GdReH₉ (P6̄m2, hexagonal), element: H
functional: r²SCAN, harmonic
root-mean-square displacement of H along one axis at 298 K by r2SCAN: 0.166 Å

PdAg₁₅H₂ (I4/mmm, tetragonal), element: H
functional: r²SCAN, harmonic
root-mean-square displacement of H along one axis at 298 K by r2SCAN: 0.228 Å